According to MS-B86bl, orthorhombic Sc4SbTe3 (Pmmm, #47) (remark: doubtful: it includes the strain energy of another functional's geometry) has an energy per atom referenced to the I4/mmm atomic arrangement of 2.016 meV per atom. At the LDA level, orthorhombic intermetallic Ti6MnCo (Pmmm, #47) (remark: doubtful: it includes the strain energy of another functional's geometry) shows an energy per atom referenced to the I4/mmm atomic arrangement of -5.921 meV per atom. According to optB88-vdW, tetragonal intermetallic NbW2Al (I4_1/amd, #141) (remark: doubtful: it includes the strain energy of another functional's geometry) has an energy per atom referenced to the I4/mmm atomic arrangement of -9.925 meV per atom. According to MACE-MPA-0 (machine-learned potential), orthorhombic AgBiSb2Te4 (Cmmm, #65) has an energy per atom referenced to the I4/mmm atomic arrangement of -16.15 meV per atom. According to HSE06, orthorhombic lithium uranium oxide Li3UO4 (Pmmm, #47) (remark: doubtful: it includes the strain energy of another functional's geometry) has an energy per atom referenced to the I4/mmm atomic arrangement of 183.1 meV per atom. According to PET-OMAD-S (machine-learned potential), Sc4GeSe3 (Pmmm) has an energy per atom referenced to the I4/mmm atomic arrangement of 8.142 meV per atom. At the LDA level, orthorhombic cadmium tin sulfide CdSn2S3 (Cmmm, #65) (remark: doubtful: it includes the strain energy of another functional's geometry) shows an energy per atom referenced to the I4/mmm atomic arrangement of 0.754 meV per atom. At the SevenNet-0 (machine-learned potential) level, orthorhombic scandium bismuth selenide Sc4BiSe3 (Pmmm, #47) shows an energy per atom referenced to the I4/mmm atomic arrangement of -25.76 meV per atom. At the EAM (force field) level, orthorhombic intermetallic PdAu2 (Cmmm, #65) shows an energy per atom referenced to the I4/mmm atomic arrangement of -4.895 meV per atom. At the HSE06 level, monoclinic ordered In0.25Al0.75As (P2/c, #13) (remark: doubtful: it includes the strain energy of another functional's geometry) shows an energy per atom referenced to the I4/mmm atomic arrangement of -19.25 meV per atom. According to SCAN+rVV10, tetragonal intermetallic PtRhNiAl3 (P4mm, #99) (remark: doubtful: it includes the strain energy of another functional's geometry) has an energy per atom referenced to the I4/mmm atomic arrangement of 16.39 meV per atom. According to SCAN, orthorhombic intermetallic NiAu2 (Cmmm, #65) (atomic ordering with Amm2 symmetry) has an energy per atom referenced to the I4/mmm atomic arrangement of 40.30 meV per atom.